Computed values

Task: estimate the optB88-vdW//rev-vdW-DF2 result for Ru(tmm)(CO)3 adsorbed on Ru(0001) precovered with 3.1 tmm per nm² (1.59 nm² cell, tmm: trimethylenemethane) (remark: a rough estimate, and no saddle; the path's top lies elsewhere).
Answer: barrier to passage of the molecule through the surface layer, measured from the gas phase 0.91 eV